TiVAs (P4/nmm)
functional: DFT (LDA)
remark: doubtful: it includes the strain energy of another functional's geometry
E_f: -0.84 eV atom⁻¹

Ni₂Mo₃O₈ (P6₃mc)
functional: AM05
remark: doubtful: it includes the strain energy of another functional's geometry
E_f: -1.50 eV atom⁻¹

In₃Bi₂SbS₆ (Cm)
functional: optB86b-vdW
remark: doubtful: it includes the strain energy of another functional's geometry
E_f: -0.43 eV atom⁻¹

TiRu₂Ni₃Al₄ (P4mm)
functional: SevenNet-l3i5 (machine-learned potential)
E_f: -0.70 eV atom⁻¹

Mg₃BN₃ (P4/mmm)
functional: PET-OMat-S (machine-learned potential)
E_f: -0.87 eV atom⁻¹

Ni₄ZnAl (C2/m)
functional: GAM
remark: doubtful: it includes the strain energy of another functional's geometry
E_f: -0.28 eV atom⁻¹

Zr₂TiPt₂NiGe₃ (Imm2)
functional: DFT-PBEsol
E_f: -0.90 eV atom⁻¹

ordered Sc₀.₆₂₅In₀.₃₇₅N (P4mm)
functional: DFT-PBEsol
E_f: -1.19 eV atom⁻¹

MgCdZnSe₃ (P6₃mc)
functional: DFT (r2SCAN)
E_f: -1.00 eV atom⁻¹

ZrHf₂Se₃S₃ (Cm)
functional: HSE06+D3(BJ)
remark: doubtful: it includes the strain energy of another functional's geometry
E_f: -1.69 eV atom⁻¹

Hf₂Nb₂C₃ (C2/m)
functional: r2SCAN-L
remark: doubtful: it includes the strain energy of another functional's geometry
E_f: -0.87 eV atom⁻¹

Ba8Ir4Cu3Au (R3m)
functional: DFT-PBEsol
E_f: -0.17 eV atom⁻¹